amorphous SiO2 film surface with an areal OH density of 4.1/nm², reaction O-H* + WF6 → O-WF5* + HF at a full inhibitor layer of acetic acid (bound by AcOH + OH* → C2H3O2* + H2O; 3.4 per nm²), 1.45 nm² cell, gas at 10 Pa by transition-state theory on HSE06-D3(BJ)//r2SCAN+rVV10 (remark: not checked against measurements; one patch of a glass that a learned potential made; the slab has a lower form; with estimated vibrations) → log₁₀ of the net reaction rate per surface site (s⁻¹) at 250 °C, side reactions ignored -17.4, log₁₀ of the net reaction rate per surface site (s⁻¹) at 400 °C, side reactions ignored -13.8, log₁₀ of the net reaction rate per surface site (s⁻¹) at 550 °C, side reactions ignored -11.4